{"formula": "α-cristobalite SiO2(101) with 4.9 single silanols per nm²", "case": "band of the antisymmetric Mo-Cl stretch of Cl bonded to Mo (the higher in wavenumber of 2 such; one mode per cell) at the reacting site before the step O-MoCl4* + NH3 → O-MoCl3(NH2)* + HCl (earlier: MoCl5 binds at O-H and loses Cl as HCl), 1.6 nm² cell", "xc": "rev-vdW-DF2", "remark": "not checked against measurements", "I_IR per cell (E ⊥ surface) [km/mol]": 0.3}